Simulation summary

MgCoN (P42/mmc, No. 131) | r2SCAN meta-GGA | net spin moment 0.00 μB per atom
Cs2CrVCl6 (C2/m, No. 12) | r2SCAN+U | V/N 28.4 Å3/atom
LaAu2InSi (I4mm, No. 107) | r2SCAN meta-GGA | elastic shear modulus 32.9 GPa
Sr3Fe2O5(OH)4 (P1, No. 1) | r2SCAN+rVV10 | computed direct gap E_g^dir 0.64 eV
strontium metasilicate (Pnma, No. 62) | r2SCAN meta-GGA | net spin moment 0.00 μB per atom
Li2CaTa2O7 (Cmcm) | r2SCAN meta-GGA | V/N 11.5 Å3/atom
Cs2Rb2Al5F19 (P4/mmm, No. 123), compare: mixture | LDA against the same mixture | E(compound) − E(competing-phase mixture) in DFT-LDA 41 meV per atom
gamma-InSe (R3m) | a fit to the RPA's screening (on r2SCAN's bands) | inverse screening length 1.16 Å⁻¹
Ca2P2Se6 (P21/c) | r2SCAN meta-GGA | computed direct gap E_g^dir 2.61 eV
TiPbB (P63/mmc, No. 194), spin polarisation off | r2SCAN meta-GGA | mass density 8.52 g cm⁻³ | E_coh per atom 5.03 eV atom⁻¹ | electronic density of states at the Fermi level N(E_F) 0.60 per eV per atom
Na2Cu2ZnTe3 (P63mc, No. 186) | r2SCAN meta-GGA | mass density 5.14 g cm⁻³ | decomposition energy (negative if stable) 35 meV per atom | E_coh per atom 2.85 eV atom⁻¹
L21 Co2CrGa | DFT (PBE) | mass density 8.49 g cm⁻³ | decomposition energy (negative if stable) 27 meV per atom | E_coh per atom 4.30 eV atom⁻¹ | electronic density of states at the Fermi level N(E_F) 0.89 per eV per atom
BaSr2Ag3P3 (P63/mcm) | r2SCAN meta-GGA | E_f -0.88 eV atom⁻¹
ThAuIn (P-62m, No. 189) | r2SCAN meta-GGA | E_f -0.68 eV atom⁻¹
KNb6Se8 (P-3, No. 147) | r2SCAN meta-GGA | net spin moment 0.00 μB per atom
BaAuF (Pnma) | HSE06 hybrid DFT | computed bandgap energy 0.95 eV
LiAg3I4 (P-43m, No. 215), start: r²SCAN | GW (G₀W₀@r2SCAN) | computed bandgap energy 3.52 eV
NaBiS2 (Fd-3m) | DFT (PBE) | net spin moment 0.00 μB per atom
Cs2AgCl4 (P4/mmm) | HSE06 hybrid DFT | computed bandgap energy 1.71 eV
Sr14(O2)15 (P-1, No. 2) | an optimally tuned hybrid with spin-orbit coupling | computed bandgap energy 2.95 eV
La2OsIr3Si4 (C222, No. 21) | DFT (PBE) | bulk modulus B_0 149 GPa
LiFe2P2 (P-4m2) | r2SCAN meta-GGA | maximum local moment m_max 2.62 Bohr magnetons | saturation magnetic polarisation J_s 0.00 T | absolute value of the spin polarization at E_F 0.0 %
CaLuAlO4 (C2/m, No. 12) | r2SCAN meta-GGA | E_f -3.47 eV atom⁻¹
NaScMnH7 (P1) | DFT (PBE) | E_f -0.26 eV atom⁻¹
TlMnF4 (C2/c, No. 15) | r2SCAN+U+rVV10 | computed direct gap E_g^dir 2.02 eV
CsFeScTe3 (Cmcm, No. 63) | r2SCAN+rVV10 | E_f -1.01 eV atom⁻¹
AlSiP3 (Pnma, No. 62) | r2SCAN meta-GGA | computed bandgap energy 0.52 eV
LaMgPt2 (P63/mmc, No. 194) | a learned potential, on a structure that the potential relaxed and DFT didn't | mean atomic volume of the structure optimised with a machine-learned potential and not with DFT 20.74 Å3/atom | energy of formation ΔE_f from a machine-learned interatomic potential at the geometry optimized with that potential rather than DFT -0.925 eV atom⁻¹ | MLIP energy above competing phases (MLIP-relaxed structure, no DFT relaxation) 48 meV per atom
LuNi3Zn2 (P6/mmm, No. 191) | r2SCAN meta-GGA | bulk modulus B_0 140 GPa
Lu2TcO5 (C2/m, No. 12) | r2SCAN meta-GGA | maximum local moment m_max 1.12 Bohr magnetons | saturation magnetic polarisation J_s 0.23 T
LuSeF (I4/mmm) | r2SCAN meta-GGA | net spin moment 0.00 μB per atom
Fe3WN4 (Pm-3m, No. 221) | r2SCAN meta-GGA | E_f -0.08 eV atom⁻¹